DFT results

Formula  Symmetry  System  Functional  Remark  Result
Al₃As₂Sb  Pmn2₁  -  DFT (r2SCAN)  -  electron effective mass 0.33 m₀
AuCu₄  C2/m  neutral Au-on-Cu antisite defect, supercell size: 30 atoms, chemical potential limit: Au-rich  MACE-MPA-0 (machine-learned potential)  -  defect formation enthalpy ΔHf 0.09 eV
GaAlBAs₃  Imm2  (100) facet, 3.8 Å thick film  DFT (r2SCAN)  -  VBM depth below vacuum 5.17 eV
La₆P₅S  C2/m  (010) facet, 18.9 Å thick film  SOGGA  -  average DOS within approximately ±0.2 eV of the Fermi level 0.262 states/eV per atom
Hf₃Si₂  P4/mbm  Pb dopant on a Si site, 1 in every 12 substituted  r²SCAN+rVV10  -  energy of substitution 2.62 eV
MgTaPt₂  P4/mmm  (110) facet, 6.1 Å thick film  rev-vdW-DF2  doubtful: it includes the strain energy of another functional's geometry  surface energy σ 2.09 J/m²
MgLaIrGe2  I-4m2  -  SevenNet-0 (machine-learned potential)  -  G_VRH 29.08 GPa; Young's modulus (Voigt–Reuss–Hill average) 79.68 GPa; c11 141.5 GPa; c12 67.71 GPa; c13 88.53 GPa; c33 155.7 GPa
TiNb2C  Pmn21  -  MS0  doubtful: it includes the strain energy of another functional's geometry  formation energy from the elements -0.34 eV per atom
MnAlGe  I4mm  -  DFT (r2SCAN)  -  G_VRH 128.2 GPa; Young's modulus (Voigt–Reuss–Hill average) 306.8 GPa; c11 297.1 GPa; c12 101.4 GPa; c13 109.0 GPa; c33 283.8 GPa
Cu₂HgGeTe₂S₂  Fmm2  -  WC  -  energy of mixing ΔE_mix (reference states: Cu₂HgGeS₄ and Cu₂HgGeTe₄, both in space group I4̄2m) 45.06 meV/atom
Fe₂Ge  I4/mmm  -  DFT (PBEsol)  -  aggregate compressional wave velocity VP 5.041 km s⁻¹; aggregate shear-wave velocity VS 2.394 km s⁻¹; Debye temperature (elastic) 350.5 K
Ba₂YHfO₆  Fm3̄m  neutral Ba vacancy defect, 40 atoms per supercell  DFT (r2SCAN)  -  mean radial displacement of the defect's first coordination shell (positive outward) 0.182 Å; maximum host-atom displacement 0.183 Å
CdHgO₂  C2/m  -  DFT (r2SCAN)  -  theoretical energy gap 0.78 eV
NiCo  P2/m  -  DFT (PBEsol)  -  volume 10.4 A^3/atom
Ti6AlCdP  P-62c  -  DFT (PBEsol)  -  formation energy from the elements -0.45 eV per atom
IrRh6Zn  P4/mmm  Cu substituting for Rh (next to 4 Ir and 8 Rh), 1 in 24  DFT (r2SCAN)  -  unit-cell edge length a 3.797 Å; c-axis lattice parameter 7.590 Å; average nearest-neighbor distance at the 12-coordinate dopant site 2.663 Å; volumetric strain based on volume per atom -0.517 %
Mg₁₁ScB₄N₁₂  Cm  dopants on nearby sites  hybrid DFT (HSE06)  doubtful: it includes the strain energy of another functional's geometry  energy change ΔE on forming the pair from isolated defects -0.365 eV
Se₁₈S₈I  P1  dopants on nearby sites  r²SCAN+D3(BJ)  -  energy change ΔE on forming the pair from isolated defects -1.036 eV
V₂MoRu₃  P4/mmm  -  MACE-MPA-0 (machine-learned potential)  -  B0 231 GPa
Zr₄TiIn₃  I4/mmm  (100) facet, 10.8 Å thick film  r²SCAN+SOC  -  E_vac − EF 3.85 eV
K2Pb2O3  I213  neutral O interstitial, 28-atom cell, from the pure elements  DFT (r2SCAN)  -  defect formation enthalpy ΔHf -0.18 eV
Hf₂TaS₄Se₂  P3m1  -  hybrid DFT (HSE06)  -  average DOS within approximately ±0.4 eV of the Fermi level 0.227 states/eV per atom
B1 yttrium bismuthide  -  -  PET-OMat-S (machine-learned potential)  -  G_VRH 26.07 GPa; Young's modulus (Voigt–Reuss–Hill average) 66.88 GPa; c11 118.9 GPa; c12 17.43 GPa; c44 16.12 GPa; VRH Poisson's ratio 0.283
LuCuO₃  Pnma  (100) facet, 9.1 Å thick film  DFT (PBEsol)  -  electron affinity 5.82 eV
cubic cesium silver bismuth iodide  -  -  MS2  doubtful: it includes the strain energy of another functional's geometry  formation energy from the elements -1.01 eV per atom
Sc6TeO12  R-3  (11-20) surface, 9.2 Å film  TM  -  VBM depth below vacuum 5.24 eV
In4GaAl2As7  Cm  Ge substituting for As (site 3 of 7), 1 in 21  PET-MAD-S 1.6 (machine-learned potential)  -  energy of substitution 1.51 eV
Ca₅Mg₄Al  P4/mmm  neutral Al vacancy defect, 40-atom host supercell, chemical potentials taken from the elemental phases  r²SCAN+D3(BJ)  -  defect formation enthalpy ΔHf 0.79 eV
Ti₂Ge  P6₃/mmc  (101̄0) facet, 11.6 Å thick film  r²SCAN+D3(BJ)+SOC  -  E_vac − EF 4.13 eV
Sc₂Bi₃SbTe₉  P1  neutral Te vacancy defect (site 4 of 9), 30-atom host supercell, chemical potentials taken from the elemental phases  rVV10  -  defect formation enthalpy ΔHf 1.51 eV
TiCoNi₂  P4/mmm  Zn dopant on a Ni site, 1 in every 16 substituted  PET-OMat-S (machine-learned potential)  -  energy of substitution 0.21 eV
Mg₂GaAl₃O₈  R3m  -  RS-DDH  -  E_onset (α = 10 μm⁻¹) 7.688 eV; spectral reflectance at 589 nm 5.858 %; index of refraction n for 589 nm light 1.639; extinction coefficient at 589 nm 0.000; index of refraction n for 193 nm light 1.802; extinction coefficient at 193 nm 0.000